1. Co2 Mo3 Ni1 Si3 (space group P3m1), +2% [1-100] uniaxial strain: PET-OMat-S (machine-learned potential) volume 14.4 Å³ per atom
2. Cd1 K2 Sb2 Sr1 (space group P-4m2): DFT-HSE06 (remark: doubtful) hole mass (harmonic mean over directions) 0.365 m_e